Simulation summary

Compound & Space group & Case & Functional & Remark & Result \\
\hline
gas-phase reaction W(OEt)5 → WH(OEt)4 + MeCHO & - & - & ωB97M-V//PBE0-D3(BJ) & not checked against measurements & heat of reaction at 298 K (ΔH, negative if exothermic) 174.2 kJ mol⁻¹; reaction Gibbs energy, ΔrG, at T = 298 K and p = 1 bar 118 kJ mol⁻¹; reaction Gibbs energy, ΔrG, at T = 500 K and p = 1 bar 79 kJ mol⁻¹; reaction Gibbs energy, ΔrG, at T = 700 K and p = 1 bar 40 kJ mol⁻¹ \\
dissociation of gaseous PbF into Pb and F atoms & - & - & ωB97M-V//ωB97X-D3(BJ) & not checked against measurements; an atom's spin-orbit lowering may be too small & bond dissociation energy (BDE) at 0 K 4.13 eV \\
gaseous AlCl(SH) & - & name: chloro(sulfanyl)aluminium & binary-encounter-Bethe (BEB) theory on Hartree-Fock orbitals with an ωB97M-V threshold & not checked against measurements & maximum total electron-impact ionization cross section 10.3 Å²; energy of the electron-impact ionisation cross-section maximum 60 eV \\
amorphous indium gallium zinc oxide with an atomic ratio of In:Ga:Zn = 1:2:1 & - & O atom (bonded to 1 In, 1 Ga and 2 Zn; 3.76 Å from the defect) at an O vacancy (charge +2; the missing O was bonded to 1 In and 2 Ga; nearest metals In at 1.8 Å, Ga at 2.1 Å, Ga at 2.9 Å, Zn at 3.2 Å and Ga at 3.3 Å) & DFT (r2SCAN) & not checked against measurements; a learned potential made the glass; without the cell's charged background, about 0.2 eV higher per unit of positive charge; with the core hole its sign may differ & ΔEB(O 1s, initial state) with respect to the pristine-film O average 0.53 eV; initial-state contribution to the O 1s binding energy shift, referenced to the same atom with no defect present 0.09 eV \\
Dy₂O₃ (dysprosium sesquioxide) & Ia3̄ & interstitial boron atom & DFT (r2SCAN) & the spin is unsure; a lower state may be missing & number of unpaired electrons (q = +3) 0.0; number of unpaired electrons (q = +2) 1; number of unpaired electrons (q = +1) 0.0; number of unpaired electrons (q = 0) 1; number of unpaired electrons (q = -1) 0.0 \\
diamond cubic elemental silicon & Fd3̄m & zinc on a lattice site paired with arsenic on a lattice site, charge 0, spin 1/2, about Cs symmetry, nucleus: Zn with 3 Si at 2.34 to 2.42 Å and 1 As at 2.45 Å, part of the defect, 2.41 Å from the atom with the most spin & hybrid DFT (HSE06) & the isotropic part lacks core polarization & ⁶⁷Zn HFC tensor eigenvalue of least magnitude 0.51 MHz; principal component of A(⁶⁷Zn) with the second-largest absolute value -30.2 MHz; largest-magnitude principal value of the ⁶⁷Zn hyperfine tensor -33.3 MHz \\
amorphous In-Ga-Zn oxide (In:Ga:Zn = 3:1:1) & - & O atom (neighbours Ga at 1.87 Å (which has 5 O), In at 2.13 Å (5 O), In at 2.16 Å (6 O), In at 2.51 Å (6 O)), defect-free, quenched sample 2, 1 eV broadening, energy scale calibrated to ZnO's measured peak & LAK with a full core hole on r²SCAN geometries & such values missed their lab check; a learned potential made the glass & leading-edge position of the O K-edge XAS at σ_abs = 0.25 Mb 532.17 eV; O K-edge XAS intensity-weighted average energy (IWAE, 528–548 eV) 538.31 eV; oxygen K-edge absorption peak energy (1st of 3 peaks) 533.8 eV; energy of the 2nd of 3 peaks in the O K-edge XANES 538.4 eV; photon energy at the 3rd of 3 O K-edge absorption maxima 546.2 eV \\
α-cristobalite SiO₂(101) terminated by 4.9 non-geminal single silanol groups per nm² & - & reaction O-H* + SiH(NMe2)3 → O-Si(NMe2)3* + H2 (first ligand exchange), 1.63 nm² surface cell & r²SCAN+rVV10 & - & d(H–H) at the TS (bond formed) 0.96 Å; TS distance between the Si and O atoms that become bonded 1.99 Å; R(O-H) in the transition-state geometry, bond broken 1.25 Å; R(Si-H) in the transition-state geometry, bond broken 1.68 Å; νi(TS), lower bound 1006 cm⁻¹ \\